| Compound | Symmetry | Method | Heat of formation [eV atom⁻¹] |
|---|---|---|---|
| LiGaN | P-3m1 | r²SCAN | -0.5 |